α-cristobalite SiO2(101) with 4.9 single silanols per nm², reaction O-WF5* + H2 → O-WHF4* + HF (co-reactant's ligand exchange; following O-H* + WF6 → O-WF5* + HF; the grafted W is bonded to one O of the surface), 1.63 nm² cell by r2SCAN+rVV10 → transition-state Bader charge of the reacting W atom 3.28 e, transition-state Bader charge of the reacting F atom -0.68 e